Simulation summary

BEEF-vdW predicts that the (11$\bar{2}$0) face of CoO (cobalt monoxide) in No. 186 (8.6 Å thick layer) (remark: not the ground state) has a largest atomic spin magnetic moment of 2.055 μ_B.
HLE17 gives ordered Ge$_{0.75}$Si$_{0.25}$ in No. 11 a calculated E$_{gap}$ of 0.20 eV.